Simulation summary

Crystal; Space group; Case; Functional; Remark; Result
transition state in the aqueous oxidation of the Ge-H bond of Ge(SiH3)3-H (a cluster model of SiGe) by H2O2 with HF; -; "3 further explicit waters, etchant at 1 mol/L, its parts already together, one-step oxidation; at this point: Ge-O forms, H-O forms, Ge-H breaks, O-O breaks and H transfer"; ωB97M-V/SMD//B3LYP-D4; probably too high, as this functional overestimates saddles with a long O-O bond; "WBI(Ge–H_leaving) 0.65; net atomic charge of the germanium centre from intrinsic atomic orbitals -0.08 e; IAO-derived partial atomic charge on the H being displaced 0.04 e; Wiberg bond index (WBI) for the incipient Ge–O bond 0.12"
a-ZrO2 between two TiN(001) contacts (5.2 extra O/nm²); -; "Zr atom (bonded to 5 O at 2.06 to 2.33 Å and 2 N at 2.09 to 2.73 Å; bonded to the added N; 2.7 Å into the amorphous ZrO2 from the electrode's outer plane) at N on O's site (2.0 Å into the amorphous ZrO2 from the electrode's outer plane) in a stack"; PBEsol ΔSCF on r²SCAN geometries; "atoms' shifts narrowly missed their lab check; one small model of the interface; the oxide's binding energies are probably too high"; offset of the solid's Fermi-referenced Zr 3d binding energy from the vacuum-referenced Zr 3d ionization energy of gaseous ZrF4 -9.36 eV
gas-phase protolysis Ru(C2H5)Cp(CO)2 + H2O2 → Ru(OOH)Cp(CO)2 + C2H6; -; -; ωB97M-V//ωB97X-D3(BJ); -; "Eckart-barrier tunneling enhancement factor at the highest saddle point at 100 °C 3.3; Eckart-barrier tunneling enhancement factor at the highest saddle point at 200 °C 2; Eckart-barrier tunneling enhancement factor at the highest saddle point at 300 °C 1.6; Eckart-barrier tunneling enhancement factor at the highest saddle point at 400 °C 1.4"
Al3 Ga1 P4; P-43m; Cu at an interstitial site, ordered alloy, elemental reference states for all atomic chemical potentials; HSE06; "a lower state may be missing; not checked against measurements"; "defect formation energy at mid-gap 0.96 eV; q minimizing the formation energy E_f(q) at EF = Eg/2 above the VBM 1 e; E_form at the VBM (q = +1) -0.19 eV"
HF-exposed α-quartz SiO2(0001), 9.7 F nm⁻², with 5.6 HF nm⁻² adsorbed; -; in-plane supercell area: 1.44 nm2; r²SCAN+rVV10; a rebuilt layer, which a real surface needn't reach; "highest occupied state of the slab's upper half relative to the vacuum level -9.29 eV; E_CBM − E_vac for the slab's top half -2.35 eV"
tetragonal (P42/nmc) ZrO2 with Ba on 6.25% of the cation sites and W on 6.25% of the cation sites; -; stress-free, one quasi-random Zr28Ba2W2O64 cell; HSE06 on r²SCAN+rVV10 geometries; "the same calculation in r2SCAN+rVV10 missed its lab check; the tetragonal cell is distorted, and is tetragonal only on average"; energy relative to the polar orthorhombic Pca2_1 phase -21.9 meV per formula unit
(Si, Ti)-codoped t-HfO2 (P42/nmc) with dopants on 6.25% and 6.25% of cation sites, respectively; -; zero stress, one Hf28Si2Ti2O64 special quasirandom structure (SQS); LDA; "not checked against measurements; the tetragonal cell is distorted, and is tetragonal only on average"; calculated energy gap (counting any defect levels) 2.94 eV
Mg1 Se2 Zn1; P-4m2; Ga on the Mg site, ordered alloy; r²SCAN+rVV10; -; "unpaired electron number in the q = +1 state 0.0; unpaired electron number in the q = 0 state 1"
rhombohedral Bi2Se3; -; Cu on the Bi site, optimal growth conditions for doping, Cu at -0.31 eV and Bi at -0.99 eV on a chemical-potential scale where the pure elements are 0; r²SCAN+rVV10 with HSE06 band edges + a polaron self-interaction correction; not checked against measurements; E_form at the VBM (q = -1) 1.39 eV
fluorinated anatase TiO2(101), with 5.2 terminal F and 5.2 bridging F per nm²; -; etch step *TiF + *O + HF(g) + H2O(g) → *TiF-F + *O-H + H2O(g), where F is shared with Ti (HF splitting its H-F bond over TiF and O, with H2O as the proton's relay), at a site with one Ti that starts bonded to O at 1.86, O at 1.93, O at 1.93, O at 1.96, O at 2.00 and F at 1.98 Å, 1.16 nm² cell; HSE06-D3(BJ)//r²SCAN+rVV10; "not checked against measurements; an adsorbed atom ends beneath the surface"; energy of reaction for the most favourable site examined, with reactants and products at infinite separation 0.61 eV
extra Zn atom at an interstitial site near the amorphous HfO2/amorphous InGaZn4O7 interface; -; 1.0 Å into the amorphous InGaZn4O7 from interface 2, bonded to 4 O at charge +2; HSE06; "one site in one model; the defect moves or rebonds away from this site"; "spin-only total magnetic moment of the supercell, charge state +2 0.00 Bohr magnetons; shortest interatomic distance from the Zn atom to a bonded neighbour, O, charge state +2 1.929 Å; IAO atomic charge of Zn for the defect in charge state +2 1.49 e"
(0001) surface of β-Si3N4 covered with NH2 (6.0 nm⁻²) and NH (6.0 nm⁻²); -; "reaction N-Si(SiCl3)(NH2)2* + NH3 → N-Si(NH2)3* + SiHCl3 (co-reactant's ligand exchange; following N-H* + Si2Cl6 → N-Si(SiCl3)Cl2* + HCl and then N-Si(SiCl3)Cl2* + NH3 → N-Si(SiCl3)Cl(NH2)* + HCl and then N-Si(SiCl3)Cl(NH2)* + NH3 → N-Si(SiCl3)(NH2)2* + HCl; the grafted Si is bonded to one NH of the surface; SiCl3 = trichlorosilyl), computational cell spanning 1.50 nm^2"; transition-state theory on r²SCAN+rVV10; this method missed its lab check on barriers; "log10 of the barrier-crossing rate in s⁻¹ per vacant site from the gas phase at 100 °C and 1 Torr -3.1; log10 of the barrier-crossing rate in s⁻¹ per vacant site from the gas phase at 200 °C and 1 Torr -2.2; log10 of the barrier-crossing rate in s⁻¹ per vacant site from the gas phase at 300 °C and 1 Torr -1.6; log10 of the barrier-crossing rate in s⁻¹ per vacant site from the gas phase at 400 °C and 1 Torr -1.1; base-10 log of the elementary-step rate constant, in s⁻¹, from the adsorbed initial state at 100 °C 1.5; base-10 log of the elementary-step rate constant, in s⁻¹, from the adsorbed initial state at 200 °C 3.5"
amorphous In-Zn-O with In:Zn = 2:1; -; "O atom (bonded to 3 In and 1 Zn; to 4 In without the defect; 2.74 Å from the defect) at an O vacancy holding one H (charge -1; as H on metal; the missing O was bonded to 2 In and 1 Zn; nearest metals In at 1.4 Å, In at 2.0 Å, Zn at 3.1 Å, Zn at 3.2 Å and In at 3.7 Å)"; LAK on r²SCAN geometries; "such values missed their lab check; a learned potential made the glass; metals trap two of the electrons, and in HSE06 such forms are almost never as stable as charge +1; includes a lasting rearrangement of the glass; the sign means little, as η is near 1"; ¹⁷O quadrupole coupling constant (C_Q) -1.49 MHz
dissociation of adsorbed PH into adsorbed H and P on Co/Si-terminated CoSi2(110); -; -; rev-vdW-DF2; this method missed its lab check; barrier height from the adsorbed reactant to the transition state 0.24 eV
RuSi; Pm-3m; under a constant hydrostatic pressure of 8 GPa, in tension along [100], other stresses relaxed, stress and strain counted from the hydrostatic state; r²SCAN; past the first instability in r2SCAN; frequency of the softest non-translational phonon mode in a small supercell under 10% tensile strain (negative values denote imaginary modes) -2.27 THz
initially bare amorphous InGaZnO4, then modified (added HCl: 6.0 per nm²); -; recoil ejection of GaCl from the surface, kick along the outward normal to the group GaCl as a whole with ligands that it shared with its neighbours, which has 4 Ga-O and 1 Cl-Zn bonds to the surface and whose Ga lies 3.52 Å below the highest atom, 1.16 nm² cell at 0 K, one trajectory after a recoil of 14.28 eV; r²SCAN molecular dynamics; "may be off, as the trajectory didn't conserve energy well; a learned potential made the glass"; "potential energy gain after 10.3 fs 1.27 eV; potential energy gain after 20.8 fs 3.03 eV; potential energy gain after 32.8 fs 4.44 eV; potential energy gain after 47.8 fs 5.79 eV; potential energy gain after 64.3 fs 6.92 eV; potential energy gain after 83.8 fs 7.98 eV"